Calculated properties

crystal & space group & case & functional & mean radial shift ⟨Δr⟩ of the defect's first neighbours (negative if inward) [Å] & maximum atomic displacement in the host lattice [Å] \\
\hline
trigonal Mo$_2$STe$_3$ & P3m1, No. 156 & neutral vacancy on the S sublattice (V$_\text{S}$), cell size N$_{atoms}$ = 24 & rev-vdW-DF2 & 0.016 & 0.116 \\
sphalerite (ZnS) & - & neutral vacancy on the S sublattice (V$_\text{S}$), cell size N$_{atoms}$ = 32 & PBEsol & -0.329 & 0.329 \\
monoclinic PdNi$_3$Ge$_2$Si$_2$ & Pm, No. 6 & neutral vacancy on the Si sublattice (V$_\text{Si}$) (6-fold site), cell size N$_{atoms}$ = 32 & PBEsol & 0.018 & 0.153 \\
rhombohedral Zr$_3$TaC$_4$ & R$\bar{3}$m, No. 166 & neutral vacancy on the Zr sublattice (V$_\text{Zr}$) (site 2 of 2), cell size N$_{atoms}$ = 32 & PBEsol & 0.083 & 0.086 \\
monoclinic W$_6$MoN$_7$ & Cm, No. 8 & neutral vacancy on the W sublattice (V$_\text{W}$) (site 3 of 6), cell size N$_{atoms}$ = 42 & PBE & 0.030 & 0.135 \\
trigonal InGa$_3$N$_4$ & P3m1, No. 156 & neutral vacancy on the N sublattice (V$_\text{N}$) (site 3 of 4), cell size N$_{atoms}$ = 32 & PBEsol & -0.054 & 0.273 \\
LiRhAl2 & Fm-3m & neutral Al vacancy, 32-atom cell & r2SCAN & -0.090 & 0.240 \\
monoclinic Ba$_2$LaNbO$_6$ & C2/m, No. 12 & neutral antisite La on the Ba sublattice (La$_\text{Ba}$), cell size N$_{atoms}$ = 30 & PBE & -0.299 & 0.310 \\
RuCu2Al6 & P-3m1 & neutral Cu vacancy, 36-atom cell & r2SCAN & -0.051 & 0.692 \\
hexagonal WSiC$_2$ & P6$_3$mc, No. 186 & neutral vacancy on the Si sublattice (V$_\text{Si}$), cell size N$_{atoms}$ = 32 & PBEsol & 0.253 & 0.394 \\
AlSi2TaO8 & I-4m2 & neutral Si vacancy (site 2 of 2), 24-atom cell & LDA & -0.291 & 1.304 \\
monoclinic Mg$_5$Zn$_2$O$_7$ & C2/m, No. 12 & neutral vacancy on the Mg sublattice (V$_\text{Mg}$) (site 3 of 3), cell size N$_{atoms}$ = 42 & PBE & 0.164 & 0.188 \\